At the transition-state theory on r2SCAN+rVV10 level, the reaction Si-CH3 + H2 → Si-H + CH4 of one molecule with one Si-CH3 bond in hydrogenated amorphous silicon carbonitride (SiCN:H) with 39% H (modelled as Si36N22C28H54) (at one 1.87 Å bond picked as typical, with the attacked Si bonded to 1 H and 3 C, and the leaving C to 3 H and 1 Si at angles of 105°, 113° and 114° to the bond) (remark: not checked against measurements; the glass is a bond-switching model; other bonds change too; no tunnelling or back reaction) shows a base-10 logarithm of the ZPE-inclusive rate prefactor in s⁻¹ at 25 °C of 10.0, a log₁₀ k (k in s⁻¹, from the reactant complex, 400 °C) of -11.2, a decadic logarithm of the rate in s⁻¹, normalised per bond, with the dissolved molecules in equilibrium with 1 bar of gas at 400 °C of -13.9, a base-10 logarithm of the ZPE-inclusive rate prefactor in s⁻¹ at 400 °C of 10.0, a log₁₀ k (k in s⁻¹, from the reactant complex, 900 °C) of -2.3 and a decadic logarithm of the rate in s⁻¹, normalised per bond, with the dissolved molecules in equilibrium with 1 bar of gas at 900 °C of -5.1.